First-principles data

TM gives RuSi (P4/nmm, tetragonal) a density of states N(E) averaged over approximately EF ± 0.4 eV of 0.542 states/eV per atom.